| formula | system | theory | remark | result |
|---|---|---|---|---|
| amorphous In-Ga oxide (In:Ga = 3:1) | In atom (bonded to 7 O at 2.11 to 2.64 Å), defect-free, quenched sample 7 | LAK on r2SCAN geometries | such values missed their lab check, which had only other elements; a learned potential made the glass | nuclear quadrupole interaction constant C_Q(¹¹⁵In) 268 MHz |
| In-Zn-O in the amorphous phase (In:Zn at. ratio 2:1) | In atom (bonded to 5 O; 3.64 Å from the defect) at interstitial H (charge +1; as a hydroxyl; nearest metals Zn at 2.4 Å, In at 2.6 Å, Zn at 2.8 Å, In at 2.9 Å and In at 2.9 Å) | DFT-r2SCAN | such values missed their lab check, which had only other elements; a learned potential made the glass | nuclear quadrupole interaction constant C_Q(¹¹⁵In) 343 MHz; electric-field-gradient (EFG) asymmetry η 0.33 |